First-principles data

Ru2FeAl (Fm-3m), -0.8% biaxial strain in the (110) plane / r2SCAN (remark: not the ground state) / electronic DOS in a window of about ±0.2 eV centered on the Fermi energy: 0.677 states/eV per atom / average electron speed at the Fermi level: 3.568 10⁵ m/s / degree of spin polarisation around E_F: 62.30 % / largest atomic spin magnetic moment: 3.022 μ_B / orbital magnetic moment of the most magnetic element: 0.063 μ_B / elastic strain energy: 2.512 meV per atom